Computed values

| compound | system | method | remark | energy difference from the polar Pca2_1 film, E − E<sub>film</sub>(Pca2_1) [meV per formula unit] |
|---|---|---|---|---|
| Hf<sub>0.5</sub>Zr<sub>0.5</sub>O<sub>2</sub>:Ti (Pca2₁, Ti on 6.25% of cation sites) | in-plane lattice fixed to the polar phase's (111) plane at -1% biaxial strain, most stable orientation of this phase, one Hf<sub>15</sub>Zr<sub>15</sub>Ti<sub>2</sub>O<sub>64</sub> special quasirandom structure | r2SCAN+rVV10 | not checked against measurements | 0.0 |
| antipolar Pbca phase of HfO<sub>2</sub> | coherent with the (111) plane of the polar phase at +1% biaxial strain, in its own most stable orientation | PBEsol | not checked against measurements | -12.0 |
| antipolar orthorhombic (Pbca) ZrO2 with Sr on 3.12% of the cation sites and compensating vacancies on 1.56% of the O sites | clamped to the polar phase's (001) plane at +2% biaxial strain, in its own lowest orientation, one quasi-random Zr31SrO63 cell | LDA | not checked against measurements | -25.1 |
| t-Hf<sub>0.5</sub>Zr<sub>0.5</sub>O<sub>2</sub>:Al (P42/nmc) with 6.25% Al on the cation sublattice and 1.56% charge-compensating V_O on the O sublattice | in-plane lattice fixed to the polar phase's (111) plane at 0% biaxial strain, most stable orientation of this phase, one Hf<sub>15</sub>Zr<sub>15</sub>Al<sub>2</sub>O<sub>63</sub> special quasirandom structure | PBEsol | the same calculation in r2SCAN+rVV10 missed its lab check; the tetragonal cell is distorted, and is tetragonal only on average | 16.8 |